Computed values

r2SCAN with independent particles and HSE06's gap, where absorption reaches 1 per μm run on perovskite CdTiO₃ [Pnma], gap: HSE06, wavelength: 589, thickness: 500 finished: absorption onset (α = 1 μm⁻¹) = 3.94 eV
r2SCAN with independent particles and HSE06's gap, where absorption reaches 1 per μm run on Ca2 Hf5 O12 [C2] finished: absorption onset (α = 1 μm⁻¹) = 5.32 eV
r2SCAN+U with independent particles and r2SCAN+U's gap, where absorption reaches 1 per μm run on post-perovskite Fe₂O₃ (remark: by direct transitions alone, 0.47 eV above the indirect gap) finished: absorption onset (α = 1 μm⁻¹) = 2.03 eV
r2SCAN with independent particles and HSE06's gap, where absorption reaches 1 per μm run on Ge3 Te5 Zn2 [R3m] (remark: by direct transitions alone, 0.13 eV above the indirect gap) finished: absorption onset (α = 1 μm⁻¹) = 1.42 eV
r2SCAN+rVV10 with independent particles and HSE06's gap, where absorption reaches 1 per μm run on K2 Te2 [Pbam] (remark: by direct transitions alone, 0.69 eV above the indirect gap) finished: absorption onset (α = 1 μm⁻¹) = 1.63 eV
r2SCAN with independent particles and HSE06's gap, where absorption reaches 1 per μm run on As3 Cu1 K3 Li1 Si1 [P2₁/m] (remark: by direct transitions alone, 0.71 eV above the indirect gap) finished: absorption onset (α = 1 μm⁻¹) = 1.74 eV
r2SCAN with independent particles and HSE06's gap, where absorption reaches 1 per μm run on B1 Na6 O8 P3 [Imm2] finished: absorption onset (α = 1 μm⁻¹) = 1.30 eV
r2SCAN with independent particles and HSE06's gap, where absorption reaches 1 per μm run on LiNbO2 [P63/mmc] finished: absorption onset (α = 1 μm⁻¹) = 2.41 eV
r2SCAN with independent particles and HSE06's gap, where absorption reaches 1 per μm run on O4 Pb2 Ti1 [P4₂/mbc] (remark: by direct transitions alone, 0.32 eV above the indirect gap) finished: absorption onset (α = 1 μm⁻¹) = 3.03 eV
r2SCAN with independent particles and HSE06's gap, where absorption reaches 1 per μm run on Ge7 Se8 [Amm2] (remark: by direct transitions alone, 0.35 eV above the indirect gap) finished: absorption onset (α = 1 μm⁻¹) = 1.20 eV
r2SCAN+rVV10 with independent particles and HSE06's gap, where absorption reaches 1 per μm run on MgP4Te [Pmn21] (remark: by direct transitions alone, 0.09 eV above the indirect gap) finished: absorption onset (α = 1 μm⁻¹) = 0.46 eV
r2SCAN+U with independent particles and r2SCAN+U's gap, where absorption reaches 1 per μm run on Cr1 Fe2 O6 V1 [R3] (remark: by direct transitions alone, 0.08 eV above the indirect gap) finished: absorption onset (α = 1 μm⁻¹) = 1.11 eV